First-principles data

With LDA, we obtain for the (10-10) surface of alpha-MnTe (space group P63/mmc) (14.6 Å film) (remark: not the ground state) a work function Φ of 4.88 eV. In the lab, MnTe (P63/mmc) shows a work function of 5.14 eV (film, UPS).
Calculations on a (1 0 0)-oriented HfTiO4 surface (space group No. 31) (film thickness 3.9 Å) with PBEsol yield a surface energy per unit area of 0.50 J/m².
With PBEsol, we obtain for In2TeS2 (space group No. 9) a compression modulus of 24 GPa.
With PBE+D3(BJ), we obtain for a 2D slab of ZnSe (space group No. 129) (2-layer) a mean nearest-neighbour distance of 2.519 Å, a thickness between the outermost atoms of 8.335 Å and an avg. interlayer spacing of 5.319 Å.
With r2SCAN, we obtain for substitutional Au on the Cu site (next to 2 Al, 4 Co and 8 Cu) in CoCu2Al (space group No. 99) (site fraction 1/16) an electronic density of states near the Fermi level (within about 0.4 eV) of 0.519 states/eV per atom, a DOS spin polarization near EF of -32.40 %, a net μ_spin per cell of 6.687 Bohr magnetons and a largest on-site spin moment of 0.997 Bohr magnetons.
With LDA, we obtain for a (1 0 0)-oriented AlGaAs2 surface (space group No. 115) (film thickness 10.2 Å) a calculated VBM–CBM gap of 0.79 eV.
Calculations on a neutral Te-on-S antisite in Hf2SSe2Te (space group No. 156) (+1.2% biaxial strain in the (0001) plane of the ordered structure, 24-atom supercell) with PBE+D3(BJ) yield an average outward movement of the atoms coordinating the defect site of 0.093 Å and a max. displacement of host atoms of 0.107 Å.
Calculations on a neutral Zr-on-Zn antisite in ZrNi4Zn (space group No. 216) (24-atom supercell) with PBEsol yield an electronic density of states near the Fermi level (within about 0.4 eV) of 0.711 states/eV per atom.
With PBEsol, we obtain for Zn substituting for Cu (site 2 of 2) in ScCu3In2O6 (space group P-3m1) (1 in 9) a lattice parameter a of 3.281 Å, a unit cell dimension c of 17.29 Å, an average distance from the dopant site to its 2 nearest neighbors of 1.885 Å and a relative change in mean atomic volume of 0.907 %.
With PBEsol, we obtain for a neutral Zn-on-Ge antisite (site 2 of 2) in MgZnGe2O6 (space group R3) (40-atom cell) a net μ_spin per cell of 2 Bohr magnetons and a largest on-site spin moment of 0.192 Bohr magnetons.
With r2SCAN, we obtain for a (1 0 0)-oriented PdAuSn8 surface (space group No. 21) (film thickness 6.6 Å) (remark: doubtful) an electronic density of states near the Fermi level (within about 0.2 eV) of 0.284 states/eV per atom.
With PBE, we obtain for substitutional Ga on the Sn site in Sn4GeC3 (space group No. 215) (6.25% Ga-doped) a lattice parameter a of 5.354 Å, an average distance from the dopant site to its 4 nearest neighbors of 2.203 Å and a relative change in mean atomic volume of -1.525 %.
Calculations on Zr2Ti2C3N (space group No. 160) with PET-OMat-S (machine-learned potential) yield a polycrystalline shear modulus in the Voigt-Reuss-Hill approximation of 162.3 GPa, a Hill Young's modulus EH of 393.6 GPa, a C11 of 444.3 GPa, a C12 of 120.4 GPa, a C13 of 123.0 GPa and a C33 of 431.6 GPa.
With LDA, we obtain for a (110) film of V2CB (about 8 Å thick ({100} on the underlying cubic axes), with Cr for the outermost V) a magnetization M of 0.00 μ_B/atom.
With PET-OMat-S (machine-learned potential), we obtain for Ni2Al5 (space group No. 166) a lowest Γ-point phonon frequency excluding acoustic modes (imaginary reported as negative) of 59.72 cm^-1.
Calculations on Cd4SSeTe2 (space group No. 25) with MACE-MPA-0 (machine-learned potential) yield a polycrystalline shear modulus in the Voigt-Reuss-Hill approximation of 13.45 GPa, a Hill Young's modulus EH of 36.16 GPa, an isotropic Poisson ratio (VRH) of 0.344, a longitudinal acoustic velocity (polycrystalline average) of 3.281 km s⁻¹, a polycrystalline transverse sound velocity of 1.598 km s⁻¹ and an elastic-constant Debye temperature TD of 168.1 K.
Calculations on a 2D slab of GeSe2 with PBEsol yield a lattice parameter a of 3.570 Å and a thickness between the outermost atoms of 3.005 Å.
Calculations on the (100) surface of LiLaTiO4 (space group P4/nmm) (7.5 Å film) with r2SCAN yield a surface energy per unit area of 0.98 J/m².
With MACE-MPA-0 (machine-learned potential), we obtain for InAl2GaSb4 (space group Pmm2) a mean atomic volume of 31.3 Å³ per atom.
Calculations on PtNiAl3 (space group No. 156) with LDA yield a calculated VBM–CBM gap of 0.00 eV.
Calculations on a neutral Zn vacancy in ZnGeP2 (space group No. 115) (relative to the pure elements, supercell of 32 atoms) with r2SCAN yield a formation energy E_f of 3.03 eV.
With PBEsol, we obtain for a neutral Ca vacancy in calcite (CaCO3) (relative to the pure elements, supercell of 40 atoms) a formation energy E_f of 9.96 eV.
Calculations on In2Al2As3Sb (space group No. 6) with PET-MAD-S 1.6 (machine-learned potential) yield a mean atomic volume of 27.0 Å³ per atom.
Calculations on a (1 0 1)-oriented CuO surface (space group No. 131) (film thickness 5.1 Å) with r2SCAN (remark: doubtful: it includes the strain energy of another functional's geometry) yield a surface energy per unit area of 0.72 J/m².
Calculations on a (0 0 1)-oriented CaBi2 surface (space group No. 63) (film thickness 11.3 Å) with AM05 yield a work function Φ of 3.48 eV.
With r2SCAN, we obtain for a neutral N interstitial defect in AlB2-type TiB2 (space group No. 191) (24-atom supercell) an electronic density of states near the Fermi level (within about 0.4 eV) of 0.191 states/eV per atom.
With RPBE, we obtain for a (1 1 0)-oriented NaBS2 surface (space group No. 14) (film thickness 8.5 Å) an IP of 5.00 eV.
Calculations on GaAs with PBE+D3(BJ) (remark: doubtful: it includes the strain energy of another functional's geometry) yield a ΔHf of -0.31 eV per atom. In the lab, GaAs (F-43m) shows a formation enthalpy of -71 kJ/mol (298 K).
Calculations on a (0001) film of Zn (about 7 Å thick) with MS2 yield an electronic density of states near the Fermi level (within about 0.2 eV) of 0.190 states/eV per atom.
Calculations on a (0 1 0)-oriented GeSi2 surface (space group No. 74) (slab thickness 11.7 Å, H-passivated) with HSE06@PBE yield a calculated Eg (direct) of 1.453 eV.
Calculations on substitutional O on the C site (site 2 of 2) in Nb4C3 (space group No. 166) (site fraction 1/12) with r2SCAN (remark: doubtful: the average over energy may be far from the value at the Fermi level itself, and can even change the other way) yield an electronic density of states near the Fermi level (within about 0.4 eV) of 0.340 states/eV per atom.
With PBEsol, we obtain for O substituting for N (next to 3 Hf and 3 Nb) in HfTaNb2N4 (space group P3m1) (1 in 16) a substitutional energy of -0.86 eV.